First-principles data

r²SCAN gives LaPdAuSn2 intermetallic (I-4m2, no. 119) a La-5d N(EF) per eV per La atom of 0.63, a La-4f N(EF) per eV per La atom of 0.11, a Pd-4d N(EF) per eV per Pd atom of 0.22, an Au-5d N(EF) per eV per Au atom of 0.084, a Sn-5s N(EF) per eV per Sn atom of 0.046 and a Sn-5p N(EF) per eV per Sn atom of 0.30.
r2SCAN+rVV10 predicts that Rb2HoYS4 (rubidium holmium yttrium sulfide) (P2/m, no. 10) has a me* of 0.56 m₀.
r²SCAN gives Mg6PtAu2 intermetallic (Immm, no. 71) an ωp of 6.34 eV, a r.m.s. Fermi speed of 9.04 ×10⁵ m/s, a ρ·λ of 12.0 ×10⁻¹⁶ Ω m², a ħω_p,min of 6.25 eV, a maximum plasma frequency of 6.40 eV and a resistivity–mean free path product along the best axis of 11.7 ×10⁻¹⁶ Ω m².
r²SCAN predicts that Ce2Co15Ga2 intermetallic (R-3m, no. 166) has a Ce-5d N(EF) per eV per Ce atom of 0.33, a Ce-4f N(EF) per eV per Ce atom of 1.28, a Co-3d N(EF) per eV per Co atom of 0.56, a Ga-4s N(EF) per eV per Ga atom of 0.035 and a Ga-4p N(EF) per eV per Ga atom of 0.25.
r²SCAN predicts that BaSr2CaNi intermetallic (P4/mmm, no. 123) has a reflection dip wavelength λ_dip of 600 nm and a reflectivity at the dip wavelength of 48 %.
r²SCAN predicts that Ti9In3O2 (titanium indium oxide) (C2, no. 5) has a cell volume per atom of 16 Å³/atom.
r²SCAN gives V4CH3 (R-3m, no. 166) a bare intraband plasma frequency ħω_p of 3.23 eV, a minimum Drude plasma frequency over polarization directions of 2.62 eV, a lowest plasmon energy of 13.21 eV, a −ε′/ε″ (633 nm) of 0.12, a solar absorptance αs (opaque) of 38 % and a luminous transmittance of a 10 nm thick film of 21 %.
r2SCAN shifted to the HSE06 gap with spin–orbit coupling gives RaPbSe2 (Pmm2) a refractive index along the a axis at 589 nm of 3.30, a RI at 589 nm (along b) of 4.46 and a nc(589 nm) of 3.00.
r2SCAN+rVV10 predicts that Zn2SnTe4 (zinc tin telluride) (P-42m, no. 111) has a B/G of 1.82, a longitudinal speed of sound of 3.36 km s⁻¹, a vt of 1.89 km s⁻¹, a Debye-averaged speed of sound of 2.10 km s⁻¹, a θ_Debye of 198 K and a minimum lattice contribution to the thermal conductivity of 0.40 W/(m K).
r2SCAN+rVV10 gives Cs2HgSeBr6 (I4/mmm, no. 139) an electron density-of-states effective mass of 1.3 m₀, an electron effective density of states (Nc) at 300 K of 3.9e+19 cm⁻³, an energy separation between the two lowest conduction bands of 0.74 eV, an effective mass of holes of 0.81 m₀, a hole DOS mass mdh of 3.6 m₀ and a NV (300 K) of 1.7e+20 cm⁻³.
r2SCAN shifted to the HSE06 gap gives KNaGa2H8 (potassium sodium gallium hydride) (R-3m, no. 166) an energy at which direct absorption first reaches 1 per micrometre of 6.30 eV, a calculated absorption onset energy minus bandgap of 0.72 eV, an energy at which direct absorption first reaches 10 per micrometre of 6.58 eV, an α_dir(589 nm) of 0.00 per μm and a theoretical maximum power conversion efficiency of a 0.5 μm thick solar cell from direct absorption of 0.0 %.
r²SCAN gives Sc4AsSe3 (Cmmm, no. 65) a bulk elastic modulus of 86 GPa.
r²SCAN gives KMg4AsP2 (P4/mmm, no. 123) a Mg–P nearest-neighbor distance of 2.52 angstrom, a Mg–As nearest-neighbor distance of 2.76 angstrom and a K–P nearest-neighbor distance of 3.78 angstrom.
r2SCAN+rVV10 gives Ba3Bi2F (Cmcm) an ωp of 2.39 eV, a r.m.s. Fermi speed of 5.43 ×10⁵ m/s, a ρ·λ of 53.2 ×10⁻¹⁶ Ω m², a ħω_p,min of 0.12 eV, a maximum plasma frequency of 3.28 eV and a resistivity–mean free path product along the best axis of 34.1 ×10⁻¹⁶ Ω m².
r²SCAN gives Na3Ba7Pd2 intermetallic (Cmmm, no. 65) an absorption cross section per unit volume of a small sphere in water from 400 to 700 nm of 51 μm²/μm³ and an absorption cross section per unit volume of a small sphere in water from 700 to 1350 nm of 9.7 μm²/μm³.
r²SCAN gives Zn2Te3O7(TeO3) (Pnma, no. 62) an average Zn Bader charge of 1.41 e, an average Te Bader charge of 2.40 e and an average O Bader charge of -1.24 e.
HSE predicts that ZnMn11O16 (zinc manganese oxide) (C222, no. 21) has a magnitude of the largest Mn magnetic moment within atomic spheres of 4.06 μ_B.
r²SCAN predicts that Sn2(PO4)2(SO4) (Cc, no. 9) has a calculated minimum vertical band gap in the presence of SOC of 4.10 eV.
r²SCAN gives LiBaHoS3 (lithium barium holmium sulfide) (Cmcm, no. 63) a formation energy per atom of -2.3 eV atom⁻¹.
r²SCAN predicts that Ni3Pt intermetallic (Pmm2, no. 25) has a density of states at the Fermi energy including spin-orbit interaction of 1.24 per eV per atom and an E_coh (SOC) of 4.72 eV atom⁻¹.
r²SCAN predicts that YScCoRu intermetallic (F-43m, no. 216) has a paramagnetic Curie–Weiss temperature of -389 K.
r²SCAN gives Rb2AuBrF8 (Immm, no. 71) an average Rb Bader charge of 0.93 e, an average Au Bader charge of 1.54 e, an average Br Bader charge of 1.52 e and an average F Bader charge of -0.62 e.
r2SCAN+rVV10 predicts that K2Sc2SnS6 (potassium scandium tin sulfide) (C2/m, no. 12) has a formation energy per atom of -1.6 eV atom⁻¹.
r2SCAN+U shifted to the HSE06 gap gives CaLa2VO6 (calcium lanthanum vanadium oxide) (R-3, no. 148) a RI at 589 nm (polarization ⊥ c) of 2.19 and a nc(589 nm) of 2.17.